First-principles data

Task: estimate the r²SCAN+rVV10 result for BaTeO₃ (space group R3c).
Answer: total magnetic moment per atom 0.00 μB/atom

Q: What does DFT-PBE give for Tb₄O₄BrCl₃ (space group P4mm)?
A: The theoretical density is 5.81 g cm⁻³ and the energy above the lowest-energy combination of other phases is 31 meV per atom.